DFT results

| crystal | case | theory | remark | binding energy (positive if bound) relative to interstitial H 5.8 Å into the amorphous InGaZn4O7 (Fermi level at the CBM of amorphous InGaZn4O7) [eV] |
|---|---|---|---|---|
| C_O with added H near the a-HfO₂/a-InGaZn₄O₇ interface | 0.2 Å into the a-HfO₂ from interface 1 | HSE06 | one site in one model; includes a wider rearrangement of the stack; the passivant doesn't stay bonded at the defect; not checked against measurements | 0.11 |